First-principles data

Q: What does rev-vdW-DF2 give for the band of the symmetric Si-C stretch of CH3 bonded to Si (mixed with the symmetric Si-O stretch of O bonded to two Si; one mode per cell) at the reacting site before the step O-SiMe3* + Al2Me6 → O-Al2Me5* + SiMe4 (earlier: SiMe3(NMe2) binds at O-H and loses NMe2 as HNMe2) on OH-terminated α-cristobalite SiO2(101) with 4.9 single Si-OH groups per nm² (1.6 nm² per periodic cell) (remark: not checked against measurements; less sure, as it couples to atoms that were held)?
A: The surface-normal component of the infrared intensity per cell is 5.8 km/mol.